First-principles data

| Formula | Space group | System | Method | Remark | Result |
|---|---|---|---|---|---|
| TaW3S2Se6 | Pm | -1.5% uniaxial strain along [001] | GFN1-xTB (tight binding) | - | mean atomic volume 18 A^3/atom |
| cubic HgS2 | Pa-3 | - | PBE+D3(BJ) | - | mean atomic volume 22 A^3/atom |
| rhombohedral In3GaO6 | R3 | (0001)-plane biaxial strain: +3%, cell clamped out of plane | PET-OMat-S+D3(BJ) (machine-learned potential) | - | strain-induced change in total energy 27.14 meV atom⁻¹; average in-plane normal stress (+ tensile, − compressive) 11.11 GPa |
| BaCd2CSe | P3m1 | +1% biaxial strain in the (0001) plane | PBEsol | doubtful: so small a gap may close between the k-points | theoretical energy band gap 0.0 eV |